Computed values

Formula; Method; Remark; Hole barrier [eV]
CaMo on amorphous HfSiO4; r²SCAN with HSE06 band edges; "a learned potential made the glass; doubtful"; 4.941